First-principles data

HSE06 predicts that the Si–N complex (SiHf–NO) in ferroelectric orthorhombic HfO2 (charge 0, spin 1/2, on the O site with 3 Hf at a mean 2.10 Å, about C1 symmetry, nucleus: O with 1 Si at 1.73 Å and 2 Hf at 2.19 to 2.46 Å, 2.4 Å from the atom with the most spin) (remark: this charge is never the stable one; the electron may be partly the host's own) has a principal component of A(¹⁷O) with the smallest absolute value of -17.7 MHz, an intermediate-magnitude principal value of the ¹⁷O hyperfine tensor of -18.2 MHz, a ¹⁷O principal hyperfine coupling constant (largest in magnitude) of -54.9 MHz and a core-polarization contribution to the ¹⁷O isotropic hyperfine coupling constant of 9.85 MHz.
HSE06 gives the Cu–Zn complex (Cu_{i}–Zn_{Al}) in alpha-Al2O3 [#167] (charge +1, spin 1/2, about C1 symmetry, nucleus: O with 3 Al at 1.85 to 2.03 Å, 1 Cu at 1.96 Å and 1 Zn at 2.13 Å, 1.96 Å from the atom with the most spin) a principal component of A(¹⁷O) with the smallest absolute value of -18.4 MHz, an intermediate-magnitude principal value of the ¹⁷O hyperfine tensor of -18.5 MHz, a ¹⁷O principal hyperfine coupling constant (largest in magnitude) of -60.7 MHz and a core-polarization contribution to the ¹⁷O isotropic hyperfine coupling constant of 10.7 MHz.
HSE06 gives Mo on Zr's site in monoclinic ZrO2 [P21/c] (charge -1, spin 3/2, about C1 symmetry, nucleus: O with 2 Zr at 2.04 to 2.08 Å and 1 Mo at 2.06 Å, 2.06 Å from the atom with the most spin) a principal component of A(¹⁷O) with the smallest absolute value of -0.62 MHz, an intermediate-magnitude principal value of the ¹⁷O hyperfine tensor of -2.32 MHz, a ¹⁷O principal hyperfine coupling constant (largest in magnitude) of 3.91 MHz and a core-polarization contribution to the ¹⁷O isotropic hyperfine coupling constant of 1.17 MHz.